First-principles data

Crystal, Space group, Method, Compression modulus [GPa]
Hg2CdZnS4, I-42m, r2SCAN+rVV10, 67
Li2Cd3O4, R-3m, DFT (r2SCAN), 128
D03 Cu3Al, -, DFT (r2SCAN), 152
LuYO3, P3m1, DFT (r2SCAN), 158
MnFeCo2, Fm-3m, DFT (r2SCAN), 203
Sc3Te4, I4/mmm, DFT (r2SCAN), 56
K2VS2F, P-3m1, DFT (r2SCAN), 50
Hf7Au10, Cmce, DFT (r2SCAN), 167